Calculated properties

Calculations on the Al_Hf-V_O associate in monoclinic HfO2 (charge 0, spin 1/2, on the O site with 3 Hf at a mean 2.08 Å, about C1 symmetry, nucleus: O with 1 Al at 1.84 Å and 2 Hf at 2.04 to 2.14 Å, 4.02 Å from the atom with the most spin) with HSE06 yield a principal ¹⁷O hyperfine value (smallest in size) of -9.80 MHz, a principal ¹⁷O hyperfine value (middle in size) of -9.85 MHz, a principal ¹⁷O hyperfine value (largest in size) of -14.2 MHz and a core-polarization part of the isotropic ¹⁷O hyperfine coupling of 0.88 MHz.
Calculations on C on Si's site next to N on O's site in α-quartz SiO2 in P3221 (charge 0, spin 1/2, about C1 symmetry, nucleus: O with 1 C at 1.39 Å and 1 Si at 1.64 Å, 2.26 Å from the atom with the most spin) with HSE06 yield a principal ¹⁷O hyperfine value (smallest in size) of -21.1 MHz, a principal ¹⁷O hyperfine value (middle in size) of -21.3 MHz, a principal ¹⁷O hyperfine value (largest in size) of -50.7 MHz and a core-polarization part of the isotropic ¹⁷O hyperfine coupling of 7.22 MHz.